DFT results

orthorhombic ScInS₃ (Cmc2₁), evaluated at temperature T = 300 K | r2SCAN+rVV10 | median group velocity of heat-carrying phonons along the direction of highest thermal conductivity 1.9 km/s | median phonon scattering time for heat-carrying modes in the direction of best heat conduction 15 ps
orthorhombic RhOF (Pmmn), evaluated at temperature T = 300 K | r2SCAN+rVV10 | median group velocity of heat-carrying phonons along the direction of highest thermal conductivity 3.5 km/s | median phonon scattering time for heat-carrying modes in the direction of best heat conduction 20 ps
HgGa4Sb4Te (R3m), at 300 K | r2SCAN+rVV10 | median speed of heat-carrying phonons along the lowest-κ direction 1.2 km/s | median lifetime of phonons carrying heat along the worst-conducting direction 16 ps
orthorhombic YCuO₃ (Pnma), evaluated at temperature T = 600 K | r2SCAN meta-GGA | median speed of heat-carrying phonons along the lowest-κ direction 2.2 km/s | median lifetime of phonons carrying heat along the worst-conducting direction 5.7 ps
tetragonal GdBi₂O₄Cl (P4/mmm), evaluated at temperature T = 300 K | r2SCAN meta-GGA | median group velocity of heat-carrying phonons along the direction of highest thermal conductivity 1.9 km/s | median phonon scattering time for heat-carrying modes in the direction of best heat conduction 11 ps
tetragonal WOBr₄ (tungsten tetrabromide oxide) (I4), evaluated at temperature T = 600 K | r2SCAN+rVV10 | median group velocity of heat-carrying phonons along the direction of highest thermal conductivity 3.2 km/s | median phonon scattering time for heat-carrying modes in the direction of best heat conduction 1.7 ps
monoclinic CrPSeS₃ (C2/m), evaluated at temperature T = 600 K | r2SCAN+rVV10 | median group velocity of heat-carrying phonons along the direction of highest thermal conductivity 2.6 km/s | median phonon scattering time for heat-carrying modes in the direction of best heat conduction 12 ps
monoclinic CsV₃O₈ (caesium trivanadate) (P2₁/m), evaluated at temperature T = 300 K | r2SCAN meta-GGA | median speed of heat-carrying phonons along the lowest-κ direction 1.4 km/s | median lifetime of phonons carrying heat along the worst-conducting direction 10 ps